{"formula": "V12MoSi3", "sg": "Pmmm", "xc": "DFT (r2SCAN)", "volume-normalized absorption cross section of a small nanosphere in water (400–700 nm) [μm²/μm³]": 11, "volume-normalized absorption cross section of a small nanosphere in water (700–1350 nm) [μm²/μm³]": 3.1}
{"formula": "Tm5NiPb3", "sg": "P6_3/mcm", "xc": "DFT (r2SCAN)", "volume-normalized absorption cross section of a small nanosphere in water (400–700 nm) [μm²/μm³]": 15, "volume-normalized absorption cross section of a small nanosphere in water (700–1350 nm) [μm²/μm³]": 6.3}